Calculated properties

We ran r²SCAN on C interstitial (C_i) near the interface, nitrided SiO₂ on 4H-SiC polar faces (5.6 Å into the amorphous SiO2 from interface 2, the C face, (000-1), of 4H-SiC against nitrided SiO2, bonded to 2 O + 1 Si at charge +2, bonded to 1 O + 2 Si at charge -2, Fermi level at the VBM of 4H-SiC, against graphite) (remark: one site in one model; includes a wider rearrangement of the stack; its rebonding leaves an atom further out short of a bond; involves a charge that breaks a bond of the interface's own; the defect moves or rebonds away from this site; not converged with the cell's size; not checked against measurements) and found that its formation energy (q = -1) is 6.25 eV. When the gas-phase protolysis Co(EtCp)2 + HCl → Co(EtCp)Cl + EtCpH (EtCpH: 1-ethylcyclopentadiene) is calculated with ωB97M-V on a saddle from the learned potential OrbMol-v2 (remark: not checked against measurements; DFT didn't confirm this saddle), the transition-state electronic energy relative to the separated reactants (doublet path, step 1 of 2) is 71.8 kJ/mol. When an O atom (bonded to 2 In and 1 Zn; 3.59 Å from the defect) at an O vacancy with one H 4.1 Å away (charge +1; as H on metal; the missing O was bonded to 2 Ga and 1 Zn; the metals nearest to the vacant site are Zn at 2.0 Å, Ga at 2.5 Å, Ga at 3.3 Å, In at 3.6 Å and In at 3.7 Å) in amorphous InGaZnO4 of low density (4.75 g/cm³) is calculated with r²SCAN (remark: such values missed their lab check; a learned potential made the glass; includes a lasting rearrangement of the glass), the ¹⁷O C_Q is 5.49 MHz and the EFG asymmetry parameter η is 0.57. We ran r2SCAN+rVV10 on the reaction O-H* + ZrCl4 → O-ZrCl3* + HCl (first ligand exchange) on hydroxylated hexagonal La₂O₃(0001) surface with 10.0 OH/nm² (surface supercell of 1.20 nm²) and found that its Zr–O distance for the bond formed in the reaction, in the product is 1.90 Å. When the reaction Ir(CH2CHCH2)3* → Ir(CH2CHCH2)2(CH2CCH2)* + H* on Ir(211) precovered with 7.7 NH per nm² (1.82 nm² cell) is calculated with optB88-vdW//rev-vdW-DF2 (remark: the same calculation in rev-vdW-DF2 missed its lab check on clean surfaces' barriers), the transition-state energy relative to the adsorbed reactant is 0.78 eV, the transition-state energy relative to the gas-phase reactant is -0.95 eV and the change in transition-state energy from the clean surface, with both energies relative to the gas is 3.02 eV. We ran r2SCAN+rVV10 on polar orthorhombic (Pca21) HfO2 with La on 6.25% of the cation sites and compensating vacancies on 1.56% of the O sites ((111) film at -2% biaxial strain, one quasi-random Hf30La2O63 cell, uniform polarization reversal with the polar and spacer layers swapping roles) (remark: not checked against measurements) and found that its ferroelectric switching barrier is 68.2 meV per formula unit, its energy of the switched state referenced to the as-built state, dopants staying on the same sites is 33.2 meV per formula unit, its Ps = ΔP/2 along the c axis is 52.6 μC/cm2 and its spontaneous polarization along the film normal is 31.3 μC/cm2. When the calcium–vacancy complex (Ca_{Ga}–V_{O}) in monoclinic Ga₂O₃ (charge -1, on the O site with 3 Ga at 1.84 to 1.94 Å and the Ga site with 6 O at 1.94 to 2.07 Å, atom: Ga with 3 O at 1.87 to 1.91 Å and 1 Ga at 2.53 Å, 1.6 Å from the defect) is calculated with r²SCAN (remark: the vacancy's electrons may be shared out unevenly), the ground-state Bader charge of Ga is 1.28 e and the shift in the QTAIM atomic charge of Ga from its value in the defect-free crystal is -0.63 e. When O-vacancy defect near the interface of an amorphous La₂O₃ film on amorphous SiO₂ (1.6 Å into the a-SiO₂ from interface 1) is calculated with TASK (remark: one site in one model; a metastable level in HSE06; the defect moves or rebonds away from this site; a nearby site is lower; a lower state of another sort isn't counted; the same calculation in HSE06 missed its lab check), the (+2/+1) charge transition level above the VBM of amorphous La₂O₃ is 4.47 eV. When the aluminum–titanium complex (Al_{Hf}–Ti_{Hf}) in baddeleyite-type HfO₂ (charge 0, spin 1/2, about C1 symmetry, nucleus: O with 1 Ti at 1.89 Å and 2 Hf at 2.12 to 2.21 Å, 2.65 Å from the atom with the most spin) is calculated with PBEsol on HSE06 geometries (remark: a lower, rearranged state exists), the ¹⁷O A_iso is -6.65 MHz, the A_dip(¹⁷O) (A∥ = A_iso + 2A_dip) is -10.8 MHz and the net unpaired spin inside the atomic Voronoi polyhedron is 0.069 electrons. When an O atom (neighbours In at 2.03 Å (which has 4 O), In at 2.10 Å (6 O), In at 2.20 Å (5 O); 2.63 Å from the defect) at an O vacancy holding two H (charge 0; as two H on metals; the missing O was bonded to 3 In and 1 Ga; nearest metals Ga at 2.1 Å, In at 2.2 Å, In at 2.2 Å, In at 2.3 Å and In at 3.6 Å) in amorphous In-Ga-O with In:Ga = 3:1 is calculated with LAK ΔSCF on r2SCAN geometries (remark: not checked against measurements; a learned potential made the glass), the oxygen 1s core-level binding energy minus its mean value in the film without defects is -0.58 eV. When a hydroxyl's O at interstitial H (charge +1) in amorphous In-Ga oxide (In:Ga = 1:1) is calculated with LAK ΔSCF on r2SCAN geometries (remark: a learned potential made the glass; without the cell's charged background, about 0.2 eV higher per unit of positive charge; some sites include a lasting rearrangement of the glass), the average O 1s chemical shift from the mean oxygen binding energy in the defect-free film (32 sites) is 1.49 eV, the shift in O 1s core-electron binding energy (ΔCEBE) from the O average of the film without defects, minimum of 32 sites is 0.66 eV, the O 1s core-level binding energy shift relative to the O average in the defect-free film (maximum over 32 sites) is 2.25 eV, the site-averaged O 1s CLS in 2-fold indium coordination (5 sites, site BE minus mean O BE in the defect-free film) is 1.22 eV, the O 1s core-level binding energy shift relative to the O average in the defect-free film, averaged over the 9 sites bonded to 2 In and 1 Ga is 1.54 eV and the site-averaged O 1s CLS in 3-fold indium coordination (5 sites, site BE minus mean O BE in the defect-free film) is 1.61 eV. When F at the Σ13 (431) symmetric tilt grain boundary about [1̄11] in fcc Cu (1 solute atom per 0.98 nm²) is calculated with GGA-PBEsol (remark: only its sign in r2SCAN was checked against measurements), the Rice-Wang change in cleavage work per impurity atom (negative when embrittling), impurity at its minimum-energy site on either cleaved surface is -1.58 eV. When the fluorine–manganese complex (F_{N}–Mn_{Ga}) in GaN (charge-state-specific ground-state geometry) is calculated with r²SCAN (remark: not checked against measurements), the (2+/+) double donor level above the valence band is 0.54 eV, the shift per unit pressure of the (+2/+1) defect level measured from the valence band edge, ET − EV is 5 meV/GPa and the pressure dependence of the (+2/+1) level depth below EC, d(EC − ET)/dP is 31 meV/GPa. We ran LAK on r2SCAN geometries on an O atom (bonded to 4 In at 2.08 to 2.19 Å) in amorphous In-Zn-O with In:Zn = 2:1 (quenched structure 8, no defects) (remark: such values missed their lab check; a learned potential made the glass) and found that its ¹⁷O C_Q is -2.29 MHz. When strontium and hafnium co-doped zinc blende GaN, 12.5 at.% Sr and 12.5 at.% Hf on the cation sublattice (0 GPa, Ga₃₆Sr₆Hf₆N₄₈ quasirandom supercell, single configuration) is calculated with r2SCAN+rVV10, the average effective coordination number of Ga is 3.9, the mean bond distance of Ga to its bonded neighbours is 1.966 Å, the average effective coordination number of Hf is 3.9, the mean bond distance of Hf to its bonded neighbours is 2.043 Å, the average effective coordination number of Sr is 4.0 and the mean bond distance of Sr to its bonded neighbours is 2.396 Å. We ran B2GP-PLYP-D3(BJ)//ωB97X-D3(BJ) on the gas-phase ion-pair formation e⁻ + Hf(NMe2)3(NSi2H6) → Hf(NMe2)3⁺ + NSi2H6⁻ + e⁻ (remark: not checked against measurements) and found that its thermodynamic energy threshold E_thr at 0 K is 7.57 eV.